We ran GGA-PBEsol on hexagonal yttrium dicarbide [P6/mmm] and found that its resistivity times mean free path, ρλ (mean over directions) is 6.354 10⁻¹⁶ Ω m², its resistivity times mean free path, ρλ (in the basal plane) is 5.775 10⁻¹⁶ Ω m², its resistivity times mean free path, ρλ (along c) is 7.946 10⁻¹⁶ Ω m², its Poisson's ratio (Hill average) is 0.273, its longitudinal speed of sound in a polycrystal is 7.497 km/s and its transverse speed of sound in a polycrystal is 4.190 km/s.
We ran GGA-PBE on IrCu [P-6m2] and found that its resistivity times mean free path, ρλ (mean over directions) is 6.670 10⁻¹⁶ Ω m², its resistivity times mean free path, ρλ (in the basal plane) is 5.965 10⁻¹⁶ Ω m², its resistivity times mean free path, ρλ (along c) is 8.731 10⁻¹⁶ Ω m², its Poisson's ratio (Hill average) is 0.339, its longitudinal speed of sound in a polycrystal is 4.706 km/s and its transverse speed of sound in a polycrystal is 2.325 km/s.
We ran r²SCAN on Ru2RhAg [P3m1] and found that its resistivity times mean free path, ρλ (mean over directions) is 6.011 10⁻¹⁶ Ω m², its resistivity times mean free path, ρλ (in the basal plane) is 4.831 10⁻¹⁶ Ω m², its resistivity times mean free path, ρλ (along c) is 11.76 10⁻¹⁶ Ω m², its Poisson's ratio (Hill average) is 0.312, its longitudinal speed of sound in a polycrystal is 5.462 km/s and its transverse speed of sound in a polycrystal is 2.856 km/s.
When hexagonal Ru₃Cu [P-6m2] is calculated with GGA-PBEsol, the resistivity times mean free path, ρλ (mean over directions) is 6.369 10⁻¹⁶ Ω m², the resistivity times mean free path, ρλ (in the basal plane) is 5.463 10⁻¹⁶ Ω m², the resistivity times mean free path, ρλ (along c) is 9.524 10⁻¹⁶ Ω m², the Poisson's ratio (Hill average) is 0.291, the longitudinal speed of sound in a polycrystal is 6.260 km/s and the transverse speed of sound in a polycrystal is 3.397 km/s.
When tetragonal HfTaC₂ [P4/mmm] (1/1 superlattice) is calculated with r²SCAN, the resistivity times mean free path, ρλ (mean over directions) is 9.836 10⁻¹⁶ Ω m², the resistivity times mean free path, ρλ (in the basal plane) is 10.22 10⁻¹⁶ Ω m², the resistivity times mean free path, ρλ (along c) is 9.152 10⁻¹⁶ Ω m², the Poisson's ratio (Hill average) is 0.201, the longitudinal speed of sound in a polycrystal is 6.538 km/s and the transverse speed of sound in a polycrystal is 4.002 km/s.
We ran r²SCAN on tetragonal MoCo₂Al [P4/mmm] and found that its resistivity times mean free path, ρλ (mean over directions) is 12.46 10⁻¹⁶ Ω m², its resistivity times mean free path, ρλ (in the basal plane) is 11.75 10⁻¹⁶ Ω m², its resistivity times mean free path, ρλ (along c) is 14.18 10⁻¹⁶ Ω m², its Poisson's ratio (Hill average) is 0.238, its longitudinal speed of sound in a polycrystal is 7.238 km/s and its transverse speed of sound in a polycrystal is 4.242 km/s.
We ran r²SCAN on tetragonal ordered Hf₀.₅Zr₀.₅N [P4/mmm] and found that its resistivity times mean free path, ρλ (mean over directions) is 6.608 10⁻¹⁶ Ω m², its resistivity times mean free path, ρλ (in the basal plane) is 6.610 10⁻¹⁶ Ω m², its resistivity times mean free path, ρλ (along c) is 6.604 10⁻¹⁶ Ω m², its Poisson's ratio (Hill average) is 0.253, its longitudinal speed of sound in a polycrystal is 6.835 km/s and its transverse speed of sound in a polycrystal is 3.932 km/s.
When NbMo2 [P-3m1] is calculated with GGA-PBEsol, the resistivity times mean free path, ρλ (mean over directions) is 6.785 10⁻¹⁶ Ω m², the resistivity times mean free path, ρλ (in the basal plane) is 6.931 10⁻¹⁶ Ω m², the resistivity times mean free path, ρλ (along c) is 6.511 10⁻¹⁶ Ω m², the Poisson's ratio (Hill average) is 0.316, the longitudinal speed of sound in a polycrystal is 6.249 km/s and the transverse speed of sound in a polycrystal is 3.243 km/s.